{"formula": "intermetallic NiCu3", "sg": "Cmmm, #65", "case": "pressure: 6 GPa", "xc": "AM05", "density of electronic states g(E) within roughly 0.2 eV on either side of the Fermi level [states/eV per atom]": 0.488, "average Fermi velocity [10⁵ m/s]": 5.619}
{"formula": "ordered Sn0.5Si0.5O2", "sg": "F-43m, #216", "xc": "HSE06@PBE", "computed smallest valence-to-conduction band gap at the same k-point [eV]": 4.697}
{"formula": "Sr2HfZrO6", "sg": "P4/mbm", "xc": "HSE06@PBE", "computed smallest valence-to-conduction band gap at the same k-point [eV]": 5.684}
{"formula": "intermetallic LiAg2", "sg": "P2/m, #10", "case": "ε_[010] = +1%, uniaxial", "xc": "DFT (PBE)", "computed band gap [eV]": 0.0}
{"formula": "SnGeO4", "sg": "Cmmm", "xc": "GW (G₀W₀@PBE)", "computed smallest valence-to-conduction band gap at the same k-point [eV]": 2.208}
{"formula": "cesium titanium tin chloride Cs4TiSnCl12", "sg": "P4/mmm, #123", "xc": "DFT (PBEsol)", "remark": "doubtful", "hole conductivity effective mass (directional harmonic mean) [m0]": 2.345}
{"formula": "AlGa2P3O12", "sg": "C2, #5", "case": "ε_[010] = +1%, uniaxial", "xc": "DFT (PBE)", "length of lattice vector a [Å]": 8.702, "cell parameter along the b axis [Å]": 5.073, "c [Å]": 11.19, "calculated density [g cm⁻³]": 3.036, "average nearest-neighbor distance [Å]": 1.588, "minimum first-shell distance around P [Å]": 1.538}
{"formula": "FePTe3", "case": "2D form, in-plane uniaxial ε = +2%, ⊥ shortest lattice translation", "xc": "DFT-LDA", "remark": "doubtful", "work function [eV]": 4.9}